Simulation summary

Q: What does binary-encounter-Bethe (BEB) theory on Hartree-Fock orbitals with an ωB97M-V threshold give for gaseous SbF2 (name: antimony difluoride) (remark: this method missed its lab check)?
A: The peak total electron-impact ionisation cross-section is 5.52 Å².

Q: What does binary-encounter-Bethe (BEB) theory on G0W0 levels//ωB97X-D3(BJ) give for gaseous CClBr (name: bromochloromethylene) (remark: this method missed its lab check)?
A: The peak total electron-impact ionisation cross-section is 9.43 Å².

Q: What does binary-encounter-Bethe (BEB) theory on G0W0 levels//ωB97X-D3(BJ) give for gaseous Co(C2Me2)(CO)(NO) (name: (2-butyne)(carbonyl)(nitrosyl)cobalt) (remark: not checked against measurements; spin-contaminated)?
A: The peak total electron-impact ionisation cross-section is 20.4 Å² and the electron energy at the ionization cross section maximum is 89 eV.

Task: estimate the binary-encounter-Bethe (BEB) theory on Hartree-Fock orbitals with an ωB97M-V threshold result for gaseous SiH2FI (name: fluoroiodosilane) (remark: this method missed its lab check).
Answer: peak total electron-impact ionisation cross-section 9.19 Å²

Task: estimate the binary-encounter-Bethe (BEB) theory on G0W0 levels//ωB97X-D3(BJ) result for gaseous GaH3(NHMe2) (name: (dimethylamine)trihydridogallium) (remark: this method missed its lab check).
Answer: peak total electron-impact ionisation cross-section 12.9 Å²

Q: What does binary-encounter-Bethe (BEB) theory on G0W0 levels//ωB97X-D3(BJ) give for gaseous GeCl4(py) (name: tetrachloro(pyridine)germanium) (remark: this method missed its lab check)?
A: The peak total electron-impact ionisation cross-section is 30.0 Å².

Q: What does binary-encounter-Bethe (BEB) theory on G0W0 levels//ωB97X-D3(BJ) give for gaseous BHCl (name: chlorohydridoboron) (remark: this method missed its lab check)?
A: The peak total electron-impact ionisation cross-section is 5.79 Å².

Task: estimate the binary-encounter-Bethe (BEB) theory on Hartree-Fock orbitals with an ωB97M-V threshold result for gaseous AlCl3(C2H4) (name: trichloro(ethylene)aluminium) (remark: this method missed its lab check).
Answer: peak total electron-impact ionisation cross-section 16.4 Å²

Q: What does binary-encounter-Bethe (BEB) theory on G0W0 levels//ωB97X-D3(BJ) give for gaseous SiOClBr (name: bromochlorooxosilicon) (remark: this method missed its lab check)?
A: The peak total electron-impact ionisation cross-section is 11.2 Å².

Task: estimate the binary-encounter-Bethe (BEB) theory on Hartree-Fock orbitals with an ωB97M-V threshold result for gaseous SeCl (name: selenium monochloride) (remark: this method missed its lab check).
Answer: peak total electron-impact ionisation cross-section 7.18 Å²

Task: estimate the binary-encounter-Bethe (BEB) theory on Hartree-Fock orbitals with an ωB97M-V threshold result for gaseous BMe2(NSi2H6) (name: (disilylamino)dimethylborane) (remark: this method missed its lab check).
Answer: peak total electron-impact ionisation cross-section 17.2 Å²

Q: What does binary-encounter-Bethe (BEB) theory on Hartree-Fock orbitals with an ωB97M-V threshold give for gaseous NBr3 (name: nitrogen tribromide) (remark: this method missed its lab check)?
A: The peak total electron-impact ionisation cross-section is 13.2 Å².